DFT results

ordered MoS$_{0.5}$Se$_{1.5}$ in P3m1, substitutional In on the Mo site (InMo) (next to 6 Se), doped with 12.5% indium and biaxially strained by -0.75% in the (0001) plane by PBE+D3(BJ) (remark: doubtful) → net spin moment of the cell 0.466 μB, largest spin moment on one atom 0.094 μB
CuAu-ordered Al$_{0.5}$Ga$_{0.5}$N, substitutional Ge on the N site (GeN), 1/16 substitution by PW91 → net spin moment of the cell 1 μB, largest spin moment on one atom 0.149 μB
W2S3Se in P3m1, neutral W-on-S antisite (site 1 of 3), 24-atom cell by DFT-LDA → net spin moment of the cell 1.977 μB, largest spin moment on one atom 1.103 μB
ordered Mg$_{0.5}$Cd$_{0.5}$S in R3m, substitutional As on the S site (AsS) (next to 3 Cd and 1 Mg), 1/14 substitution by GGA-PBE → net spin moment of the cell 0.998 μB, largest spin moment on one atom 0.233 μB